Task: estimate the transition-state theory on r2SCAN-D4//PBE0-D3(BJ) result for the gas-phase reaction MoCl6 + NH3 → MoCl5(NH2) + HCl (remark: not checked against measurements; the barrier from the reactants' complex may be much higher).
Answer: log10 k_eff (s⁻¹) per molecule at 100 Pa co-reactant pressure and 200 °C -2.3, log10 k_eff (s⁻¹) per molecule at 100 Pa co-reactant pressure and 300 °C -1.3 and log10 k_eff (s⁻¹) per molecule at 100 Pa co-reactant pressure and 400 °C -0.6